DFT results

3C-SiC (F4̄3m), Ca-for-Si substitution (CaSi), q = +1, spin state 2S = 3 | r2SCAN + T-matrix (remark: not checked against measurements; the defect's scattering is probably a little low; a charged defect's resonance can depend on the cell's size; leaves out scattering by the defect's spin or reorientation) | minimum resonant phonon-scattering frequency, sharp or broad, from the phase shifts δ(ω) 2.3 THz